crystal  system  functional  remark  result
TiN(001) on NiSi2(111) (fluorite structure)  -  r2SCAN+rVV10  -  work of separation (WoS) 1.54 J/m^2; adhesion work (no more than twice the surface energy of the metal) 1.54 J/m^2; angle of contact 98 deg; interface spacing 2.13 angstrom
WB(001) with a ScPd3(100) overlayer  -  r2SCAN+rVV10  -  work of interfacial separation 3.77 J/m^2; shortest nearest-neighbor distance across the interface 2.04 angstrom; ΔΦ (ScPd3 relative to WB) 0.08 eV
Ag(001) on SiO2(110) (rutile structure)  -  r2SCAN+rVV10  -  interface spacing 2.15 angstrom
Cu3Al(100)/SrCaSi(100) interface  -  r2SCAN+rVV10 with HSE06 band edges  this method failed a lab check: a barrier's change between two metals on one substrate  φBn 0.63 eV; φBp 0.21 eV
Te-doped PtSi(110)/Si(111) interface (Te on Si site)  0.65×10¹⁴ per cm²  r2SCAN meta-GGA  an idealized interface; this method failed its lab check  segregation energy relative to bulk silicon -2.01 eV; energy to transfer the dopant from the PtSi interior to the interface -2.46 eV; change in n-type Schottky barrier height (doped − undoped) -0.08 eV
Pmmn TaNi3(100) on P63mc BeO(10-10)  -  r2SCAN+rVV10  -  shortest nearest-neighbor distance across the interface 2.02 angstrom; potential step due to the interface dipole 1.20 eV
2D heterostructure HfSeS/InSe  -  HSE06 with r2SCAN's spin-orbit shift  -  calculated Eg(InSe) 2.388 eV; calculated Eg(HfSeS) 1.411 eV
ThCl4(001) with a SnSe(010) [Cmcm] overlayer  -  r2SCAN+rVV10  -  work of interfacial separation 0.32 J/m^2; shortest nearest-neighbor distance across the interface 3.25 angstrom; potential step due to the interface dipole -0.62 eV